Compound	Case	Method	Remark	Result
Si₂N₂O in the amorphous state	one Ar atom, saddle point at the diffusion bottleneck in one simulation cell, ring of 5 Si + 4 N + 1 O, center 1.82 Å from the nearest unperturbed host atom, closest contact d(Ar–O) = 2.37 Å	r2SCAN+rVV10	a learned potential made the glass	Bader charge of Ar -0.07 e; largest displacement of an atom of the glass 0.57 Å; strain energy of the glass 1.88 eV
amorphous ZrO2	one Ar atom, at one cell's bottleneck, centred 2.23 Å from the nearest atom of the undisturbed glass, closest contact Ar to O 2.59 Å, at the transition state	r2SCAN+rVV10	a learned potential made the glass; bonds of the glass change; what the saddle joins is unconfirmed; the barrier is only a lower bound for its path	Bader charge of Ar -0.04 e; largest displacement of an atom of the glass 3.40 Å; strain energy of the glass 3.96 eV; strain energy that stays once the gas is removed 3.19 eV